Calculated properties

Ge, substitutional silver dopant, total magnetization (μB): 1 for q = 0, 2 for q = -1
functional: DD-r²SCAN + one-dimensional multiphonon theory with HSE06 coupling
remark: the spin is unsure; from an extrapolated curve; other routes probably dominate; such values missed their lab check badly, and real capture can be far faster
direct multiphonon-emission cross section for valence-band hole capture at 300 K, q = -1: 5.4e-17 cm²

interstitial O near the interface of amorphous Al2O3 on amorphous InGaZnO4, 2.3 Å into the amorphous InGaZnO4 from interface 1, bonded to 2 O at charge +2, bonded to 2 Ga + 1 Zn at charge -2
functional: HISS
remark: one site in one model; includes a wider rearrangement of the stack; the defect moves or rebonds away from this site; not converged with the cell's size; the same calculation in HSE06 missed its lab check
effective Hubbard correlation energy U of the defect at charge -1: -0.65 eV

atomic F adsorbed on Ru(0001), with a quarter layer of O in hcp hollows (2×2), coverage 0.99 per nm²
functional: vdW-DF2
shortest adsorbate–surface F–Ru distance: 1.98 Å

cubic GaP (F4̄3m), [100] tensile deformation with full transverse and shear relaxation
functional: r²SCAN
min. Ga-P distance at max. stress (neighbors defined at zero strain): 2.57 Å
max. Ga-P interatomic distance at max. stress (zero-strain neighbor list): 2.57 Å

WCl6 adsorbed on bare Ir(111), coverage 0.98 per nm², intact
functional: rev-vdW-DF2
remark: at best metastable, as a reacted form is lower in r2SCAN+rVV10
shortest adsorbate–surface W–Ir distance: 2.35 Å

hexagonal CdSe (P6₃mc), γ-line for a rigid shift of 1/3[1̄1̄23] on the (112̄2) plane, slip between atomic layers separated by 1.39 Å
functional: PBEsol on r²SCAN geometries
remark: not checked against measurements
unstable stacking fault energy γ_usf with in-plane relaxation also allowed: 780 mJ/m²

monolayer of MoS2, one impact of a neutral 25 eV Xe atom, incident along the normal, on a line that passes 1.44 Å from S at the top and 1.89 Å from S at the top, slab at 0 K, depths below the host's highest atom, negative above it
functional: r²SCAN molecular dynamics
remark: one trajectory, not a mean
depth of the projectile at t = 1.3 fs: -3.82 Å
depth of the projectile at t = 11.6 fs: -3.20 Å
depth of the projectile at t = 22.3 fs: -2.55 Å
depth of the projectile at t = 33.4 fs: -1.90 Å
depth of the projectile at t = 45.7 fs: -1.26 Å
depth of the projectile at t = 48.5 fs: -1.14 Å

alpha-Al₂O₃ (R3̄c), interstitial arsenic, q = +3, defect density 1×10²⁰ cm⁻³, without phonon-carrier scattering
functional: HSE06 (partly with r²SCAN force constants) + T-matrix and Boltzmann transport
remark: the same calculation in r2SCAN missed its lab check on dopants that give free carriers; the defect's scattering is probably a little low
mean phonon relaxation rate due to defect scattering at 2 THz: 2.3 ns⁻¹
mean phonon relaxation rate due to defect scattering at 3 THz: 14 ns⁻¹
mean phonon relaxation rate due to defect scattering at 4 THz: 76 ns⁻¹
mean phonon relaxation rate due to defect scattering at 6 THz: 420 ns⁻¹
mean phonon relaxation rate due to defect scattering at 8 THz: 330 ns⁻¹
mean phonon relaxation rate due to defect scattering at 12 THz: 280 ns⁻¹

amorphous HfO₂ film surface with an areal OH density of 6.7/nm², reaction [C6H5N]H* + Hf(OtBu)4 → [C6H5N]Hf(OtBu)3* + tBuOH (Hf(OtBu)4 = tetrakis(tert-butoxo)hafnium) at a full inhibitor layer of aniline (bound by aniline + OH* → C6H6N* + H2O; 4.2 per nm²), 1.19 nm² surface unit cell
functional: HSE06-D3(BJ)//r²SCAN+rVV10
remark: not checked against measurements; one patch of a glass that a learned potential made
ΔE_rxn (separated reactants → separated products): 2.30 eV

layer of adsorbed CH₃O on silicon-terminated TiSi₂ (111) with the C54 structure (Strukturbericht), 1.36 nm² surface supercell
functional: r²SCAN+rVV10//rev-vdW-DF2
remark: not checked against measurements
mean formation energy per adsorbate at 0.7 per nm², referenced to CH₄(g), H₂O(g) and H₂(g): 0.17 eV

gas-phase reaction Ni(CO)3(NH3) → Ni(CO)3 + NH3
functional: r²SCAN-D4//PBE0-D3(BJ)
remark: this method missed its lab check
bond dissociation enthalpy at 298 K: 78.7 kJ/mol

clean (100) surface of TiN, reaction [C5H9O2]* + MoO2Cl2 → Cl* + [C5H9O2]MoO2Cl* at a full inhibitor layer of pivalic acid (bound by tBuCOOH → C5H9O2* + ½ H2; 3.9 per nm²), lateral cell area 1.78 nm², under 10 Pa of gas
functional: transition-state theory on optB88-vdW//r²SCAN+rVV10
remark: not checked against measurements; from a constrained structure, not a true saddle; its electronic state is in doubt; the reference layer relaxed to a lower form; with estimated vibrations
log10 of the probability of reaction per gas-surface collision at 400 °C: -27.9

methyl-functionalized amorphous SiO₂ (model of SiOCH) with 2.8 Si-CH₃/nm² and 1.4 OH/nm², reaction O-H* + Ru(cymene)(chd) → O-Ru(chd)(cymene·H)* (Ru(cymene)(chd) = (1,3-cyclohexadiene)(p-cymene)ruthenium), 1.45 nm² surface unit cell
functional: rev-vdW-DF2//r²SCAN+rVV10
remark: not checked against measurements; one patch of a glass that a learned potential made; the slab may have a lower form
reaction energy before product desorption, relative to the separated reactants: -0.11 eV

AlN(0001) surface with three F atoms per four surface Al atoms, Si atom (in Cl3Si; bonded to 3 Cl, and to F of the surface) of reacted SiCl4 (split into Cl3Si (on F) and Cl (on Al)), 1.00 nm⁻² coverage
functional: PBEsol ΔSCF on r²SCAN+rVV10 geometries
remark: its lab check passed, but had no case like this; the slab has an unscreened polarization field; the slab's own field lowers the top's lines by roughly 0.55 eV against the substrate's; other products may be lower
Si 2p3/2 XPS binding energy referred to the vacuum level of the surface before adsorption and calibrated to a single measured peak: 110.67 eV

bare tungsten(110), reaction Ru(tmm)(CO)3 → C7H5O3Ru* + H* (by C-H scission; Ru(tmm)(CO)3 = tricarbonyl(trimethylenemethane)ruthenium) at a full inhibitor layer of 3-hexyne (bound by hexyne → C6H9* + ½ H2; 3.4 per nm²), 1.48 nm² surface unit cell
functional: rev-vdW-DF2//r²SCAN+rVV10
remark: not checked against measurements
reaction energy before product desorption, relative to the separated reactants: 1.69 eV

argutite (GeO₂), germanium-site magnesium
functional: r²SCAN
unpaired electron number in the q = -1 state: 1
unpaired electron number in the q = -2 state: 0.0

substitutional W on the Pd site in amorphous Pd₇₈Cu₆Si₁₆, mean value over the sites sampled
functional: PBEsol on r²SCAN geometries
remark: not checked against measurements; a learned potential made the glass; some hops differ from the host atom's; sites were chosen for an easy hop of the host's atom
attractive interaction energy with a neighbouring Pd vacancy (negative if repulsive): -0.17 eV

a-InGaO (In:Ga = 3:1), O atom (bonded to 3 In at 2.07 to 2.26 Å), sample 2, generated by quenching, no defect introduced
functional: HSE06 on r²SCAN geometries
remark: such values missed their lab check; a learned potential made the glass
nuclear quadrupole coupling constant C_Q of ¹⁷O: 2.56 MHz

Si, interstitial chromium, lowest-energy state along the hop path
functional: GGA-PBEsol
remark: the same calculation in r2SCAN missed its lab check
triply degenerate eigenvalue of the elastic dipole tensor (q = +1, E_F = E_v, > 0 for dilatation of the crystal): 2.9 eV

hexagonal Ta₅N₆ (P6₃/mcm)
functional: RPBE on r²SCAN geometries
formation energy from the elements: -0.93 eV per atom

the gas-phase dissociation Sb(SiMe3) → Sb + SiMe3
functional: ωB97M-V//ωB97X-D3(BJ)
remark: not checked against measurements
D_0: 2.39 eV

pair of neutral Pd and Sb atoms in vacuum, lowest electronic state found, relative to the separated-atom limit
functional: scalar-relativistic LDA
remark: not checked against measurements
E_int at R = 2.4 Å: -2.878 eV

Te-substituted 4H-SiC (P63mc, 6.25% of C atoms replaced, dopant density 3.0×10²¹ cm⁻³), dopants: neutral and periodic, site: hexagonal, neighbors: 4 Si, lattice: undoped r2SCAN, site symmetry: 3m, SOC: off
functional: r²SCAN
remark: not checked against measurements; another form is close in energy, and other methods may prefer it; one dopant per cell can't show mixed charge states
number of free carriers per dopant atom in the host bands: 0.00

amorphous InGaZnO₄ film surface with an areal OH density of 6.9/nm², reaction Ru(tmm)(CO)3 → Ru(tmm)(CO)2* + CO (Ru(tmm)(CO)3 = tricarbonyl(trimethylenemethane)ruthenium), 1.16 nm² surface unit cell
functional: ωB97M-V//r²SCAN+rVV10
remark: not checked against measurements; one patch of a glass that a learned potential made; the slab has a lower form
reaction energy before product desorption, relative to the separated reactants: 0.08 eV
ΔE_rxn (separated reactants → separated products): 0.23 eV
desorption energy E_des of the gas-phase product: 0.15 eV

ceria (CeO₂) (Fm3̄m), cerium-site phosphorus
functional: r²SCAN
phosphorus Bader net charge at a total defect charge of +1: 3.86 e

the gas-phase dissociation Ir(CO)2⁺ → Ir(CO)⁺ + CO
functional: ωB97M-V//ωB97X-D3(BJ)
remark: not checked against measurements; a ground state's spin is unsure; the ion may have a lower form
ΔE of dissociation at 0 K: 1.90 eV

the gas-phase reaction Sr(OMe)2 → SrH(OMe) + HCHO
functional: ωB97M-V//PBE0-D3(BJ)
remark: not checked against measurements
enthalpy of reaction at 298 K: 240.0 kJ/mol
Gibbs free energy change of the reaction at 298 K and 1 bar: 197 kJ/mol
Gibbs free energy change of the reaction at 500 K and 1 bar: 166 kJ/mol
Gibbs free energy change of the reaction at 700 K and 1 bar: 134 kJ/mol

an isolated pair of neutral Cd and Ba atoms, lowest electronic state found, spin-unrestricted
functional: scalar-relativistic r²SCAN
expectation value of the S² operator with the atoms 0.35 Å apart: 2.01
expectation value of the S² operator with the atoms 0.4 Å apart: 2.01
expectation value of the S² operator with the atoms 0.45 Å apart: 2.01
expectation value of the S² operator with the atoms 0.5 Å apart: 2.01
expectation value of the S² operator with the atoms 0.6 Å apart: 1.67
expectation value of the S² operator with the atoms 0.7 Å apart: 0.00

oxygen vacancy in amorphous In–Ga–Zn–O (In:Ga:Zn = 2:1:1), sample #7 (171 atoms), Fermi level at the CBM, relative to ½O₂
functional: HSE06 (relaxed in HSE06)
remark: a learned potential made the glass; not checked against measurements; corrected for the glass's own relaxation
formation energy of the most stable site plus percolation barrier for migration, charge +2: 2.93 eV

gaseous [BCl2(NEt2)]2
functional: PBE0-D3(BJ)
dipole moment: 1.60 D
HOMO energy, E_HOMO: -8.05 eV
calculated E_gap (HOMO-LUMO): 7.78 eV
zero point energy: 788.8 kJ/mol
standard-state entropy at 298 K: 564 J/(mol K)
wavenumber of the strongest IR-active mode in the harmonic approximation: 860 cm^-1

elementary step MoO(OH)Cl₂* + H* → MoOCl₂* + H₂O* on β-Mo₂N(001) with mixed Mo/N termination
functional: optB88-vdW//rev-vdW-DF2
remark: the same calculation in rev-vdW-DF2 missed its lab check
transition-state energy relative to the separately adsorbed reactants: 2.06 eV

a free-standing (001) film of 6 cation layers cut from polar orthorhombic (Pca21) Hf0.5Zr0.5O2, polar axis c, Hf and Zr in alternate planes, at -3% biaxial strain, with 1 × (OH⁻ added on the positive face and H⁺ added on the negative face) per 25 Å² cell
functional: r²SCAN+rVV10
remark: not checked against measurements
⟨d_M–O⟩ for μ_2-O at the negative polar surface: 1.99 Å
mean net atomic charge from Bader analysis for oxygen bonded to 2 cations on the face at the negative end of the polarisation: -1.24 e
⟨d_M–O⟩ for μ_3-O at the negative polar surface: 2.15 Å
mean net atomic charge from Bader analysis for oxygen bonded to 3 cations on the face at the negative end of the polarisation: -1.35 e
average bond length of OH coordinated to 2 cations on the negatively polarized surface: 2.16 Å
mean atoms-in-molecules (AIM) charge of OH shared by 2 cations on the negatively poled face: -0.68 e